With DFT-r2SCAN, we obtain for BiFe2Sc6 (Immm) an atomic volume of 21.4 A^3/atom.
With DFT-r2SCAN, we obtain for Ca3Rh4Sn2 (C2/m) an atomic volume of 21.9 A^3/atom.
Calculations on ordered Sr0.5Ca0.5Al2 (F-43m) with DFT-r2SCAN yield an atomic volume of 22.4 A^3/atom.
With DFT-r2SCAN, we obtain for Y2Ag3Sn (Fmmm) an atomic volume of 22.9 A^3/atom.
Calculations on Cd2Rb3O4 (C2/m) with DFT-r2SCAN yield an atomic volume of 21.4 A^3/atom.
With DFT-r2SCAN, we obtain for SrLaS2F (P4/nmm) an atomic volume of 24.3 A^3/atom.
With DFT-r2SCAN, we obtain for Be13Pr (Fm-3c) an atomic volume of 9.9 A^3/atom.
Calculations on Co17Sc2C2 (C2/m) with DFT-r2SCAN yield an atomic volume of 11.5 A^3/atom.